DFT results

silicon(IV) selenide (SiSe2) (space group P-3m1), biaxially strained by +2.25% in the (0001) plane | LDA (VWN) | average electron effective mass: 0.32 m₀
W2MoSe6 (space group P-6m2), under 1 GPa | HSE06+D3 | volume per atom: 20.2 Å³ per atom
UCuGa (space group P-62m) | DFT (LDA) (remark: doubtful: it includes the strain energy of another functional's geometry) | formation energy per atom: 0.13 eV/atom
SiHBr3 (space group P63), at 4 GPa | PET-OMAD-S+D3(BJ) (machine-learned potential) | frequency of the lowest Γ-point optical mode (negative values denote imaginary frequencies): 61.60 cm⁻¹